compound; space group; case; functional; remark; highest zone-center phonon [cm-1]
Hg2AsI2; P-1; on the lattice of Hg2SbI2; rVV10; without LO-TO splitting; 221
ZrNbSn; I4/mmm; +3% biaxial strain in the (110) plane; DFT (PBEsol); without LO-TO splitting; 233
InGa2NAs2; Imm2, no. 44; under +2.25% shear between [100] and [001]; PET-OMAD-S (machine-learned potential); without LO-TO splitting; 436
MgLa2Al; Fm-3m, no. 225; in the MgY2Al lattice; DFT (PBEsol); without LO-TO splitting; 248
ZrCdGa2; P4/mmm, no. 123; P = 1.5 GPa; HISS; without LO-TO splitting; 227
ReSSe; C2/m, no. 12; -; rVV10; without LO-TO splitting; 331
ordered Cd0.5Hg0.5S; R3m, no. 160; P = 6 GPa; DFT (PBEsol); without LO-TO splitting; 329
NiSn; P63/mmc; +0.75% uniaxial strain along [0001]; HSEsol; without LO-TO splitting; 268
Ba2TlTaO6; Fm-3m, no. 225; [001] axis strained uniaxially by -0.8%; DFT (PBEsol); without LO-TO splitting; 806
Ag2CdSnSTe3; Cm, no. 8; -; PET-OMat-S (machine-learned potential); without LO-TO splitting; 272
YPd2As2; P-3m1, no. 164; -; HSE06 hybrid DFT; without LO-TO splitting; 216
Cd4SeTe3; Amm2; -; r2SCAN meta-GGA; without LO-TO splitting; 163
HgMg3Se3Te; P3m1; -; PET-OMat-S (machine-learned potential); without LO-TO splitting; 277
SrPd2SiAs; I4mm, no. 107; -; DFT (PBEsol); without LO-TO splitting; 312
LaBiO4; C2/c; -; HSE06 hybrid DFT; without LO-TO splitting; 652
Fe2Rh; Fd-3m; -; HSE06 hybrid DFT; without LO-TO splitting; 452